Calculated properties

DFT (r2SCAN) gives the vacancy–O complex (V_{Si}–O_{i}) in β-Si3N4 (charge +3, C1 symmetry, atom: the defect's O, with 2 N as neighbours) an ωE (stiffest axis, all other atoms clamped) of 705 cm⁻¹, a second-highest vibrational wavenumber from the single-atom partial Hessian (all other atoms frozen) of 643 cm⁻¹ and an Einstein-oscillator wavenumber ν̃_E for one atom vibrating along its axis of smallest force constant in an otherwise rigid lattice of 349 cm⁻¹. harmonic transition-state theory on RPBE//rev-vdW-DF2 gives the reaction Al(EtCp)I* → Al(EtCp)* + I* on Al/Co-terminated CoAl(110) (remark: an earlier saddle may be higher) a log₁₀ of the forward rate constant kf (s⁻¹) at 200 °C of 3.7, a log₁₀ of the forward rate constant kf (s⁻¹) at 300 °C of 5.2, a log₁₀ of the forward rate constant kf (s⁻¹) at 400 °C of 6.2 and a log₁₀(k_−1/s⁻¹), reverse step, per site with θ = 1 for each reacting adsorbate, T = 300 °C of -4.3. r2SCAN+rVV10 gives a (100) superlattice of rutile TiO2 and SnO2 (2 and 2 cation planes in turn, stress-free, space group Pc, the ideal rutile cell's axes) (remark: this method missed its lab check; the cell is polar, so this may be a frozen ferroelectric's response; undoped rutile TiO2 comes out much too soft) a polar soft-mode frequency ωSM along a of 228 cm⁻¹, a soft-mode frequency along the b axis of 215 cm⁻¹, a soft-mode frequency along the c axis of 111 cm⁻¹, a soft-mode fraction of the ionic dielectric tensor component ε_ion,aa of 0.15, a soft-mode fraction of the ionic dielectric constant along b of 0.16 and a Δε_soft/ε_ion along c of 0.42. DD-r2SCAN gives F on O's site next to a vacancy of O in HfSiO4 (I41/amd) (in its lowest form at each charge) (remark: its two charges lie on unlike sites or axes; not checked against measurements) a (+/-) CTL above the VBM of 6.52 eV, a pressure coefficient of ε(+1/-1) − EV of 7 meV/GPa and a linear pressure coefficient of E_CBM − ε(+1/-1) of 17 meV/GPa. HISS gives an O vacancy near the interface of SiO2 on Si3N4 (0.2 Å into the a-Si3N4 from interface 1) (remark: one site in one model; the glass itself may hold the carrier; the defect moves or rebonds away from this site; the same calculation in HSE06 missed its lab check) a Fermi level above the amorphous Si3N4 VBM at which charge states +2 and 0 have equal formation energy of 0.16 eV. HSE06 on r2SCAN geometries gives a Ga atom (with a share of the trapped electrons; neighbours O at 1.86, 1.95 and 1.96 Å; nearest metal Zn at 2.80 Å; 3.11 Å from the defect) at an O vacancy holding one H (charge -1; as H on metal; the missing O was bonded to 2 Ga and 1 Zn; nearest metals Ga at 1.9 Å, Zn at 2.5 Å, Ga at 2.9 Å, Ga at 3.1 Å and In at 3.6 Å) in am-InGaZnO4 (remark: such values missed their lab check; a learned potential made the glass; metals trap two of the electrons, and in HSE06 such forms are almost never as stable as charge +1; includes a lasting rearrangement of the glass; the sign means little, as η is near 1) a nuclear quadrupole coupling constant C_Q of ⁷¹Ga of -14.6 MHz and a η (EFG) of 0.98. harmonic transition-state theory on optB88-vdW//rev-vdW-DF2 gives the dissociation of adsorbed AlBrI into adsorbed AlI and Br on the Al/Sc-terminated Al3Sc(111) surface (remark: the same calculation in rev-vdW-DF2 missed its lab check on barriers) a log₁₀ of the forward rate constant kf (s⁻¹) at 200 °C of 10.9, a log₁₀ of the forward rate constant kf (s⁻¹) at 300 °C of 11.2, a log₁₀ of the forward rate constant kf (s⁻¹) at 400 °C of 11.4 and a log₁₀(k_−1/s⁻¹), reverse step, per site with θ = 1 for each reacting adsorbate, T = 300 °C of 10.4. r2SCAN ΔSCF on r2SCAN+rVV10 geometries gives a C atom (bonded to 3 H and N) of intact adsorbed MeNHNH2 on pristine Cu(111) (surface coverage 1.14 nm⁻²) (remark: not checked against measurements; the hole is probably overscreened in this small cell) a core-level C 1s binding-energy shift (relative to C bonded to 3 H and N in gaseous MeNHNH2, after adding the adsorbate-free surface's work function) of -0.15 eV and a final-state (screening) part of the C 1s shift (relative to C bonded to 3 H and N in gaseous MeNHNH2, after adding the adsorbate-free surface's work function) of -2.21 eV.